amorphous InGaZnO4, Ga atom (bonded to 4 O; 3.99 Å from the defect) at interstitial H (charge -1; as H on metal; nearest metals Ga at 1.8 Å, In at 2.0 Å, Zn at 2.3 Å, Ga at 2.9 Å and In at 3.2 Å) by r²SCAN (remark: such values missed their lab check; a learned potential made the glass; usually not the lowest form at this charge; includes a lasting rearrangement of the glass) -> quadrupole coupling C_Q of ⁷¹Ga -13.7 MHz, field-gradient asymmetry η 0.74